Calculations on WTiO<sub>4</sub> (space group Pmn2<sub>1</sub>) (at 8 GPa) with DFT-r2SCAN yield a longest distance from O to its first shell of neighbours of 2.058 Å and a change in volume of -2.934 %.
Calculations on Ba2ZrTiO6 (space group Pmm2) (started as Pm) with MACE-MPA-0+D3(BJ) (machine-learned potential) yield a formation energy of -3.4 eV/atom.